[HSE06 on r²SCAN+rVV10 geometries] free-standing (100) slab of polar orthorhombic (Pca21) Hf0.5Zr0.5O2 with 2 cation layers, polar c axis, alternating Hf and Zr planes, relaxed in-plane lattice parameters, as-cut areas used, clean surfaces labeled by the as-cut polarization (remark: not checked against measurements): energy of the parent bulk crystal relative to the bulk monoclinic (P21/c) phase = 66.5 meV per cation
[r²SCAN on r²SCAN+rVV10 geometries] free-standing (111) slab of polar orthorhombic (Pca21) ZrO2 with 5 cation layers, c-axis polarization, substitution of 2 F for one O on both sides of the slab (2 per side, cell area 46 Å²) (remark: not checked against measurements): energy of the parent bulk crystal relative to the bulk monoclinic (P21/c) phase = 50.0 meV per cation
[PBEsol on r²SCAN+rVV10 geometries] free-standing (111) slab of polar orthorhombic (Pca21) HfO2 with 5 cation layers, c-axis polarization, 2 H2O added to each side of the slab, in-plane cell area 45 Å² (remark: not checked against measurements): energy of the parent bulk crystal relative to the bulk monoclinic (P21/c) phase = 60.0 meV per cation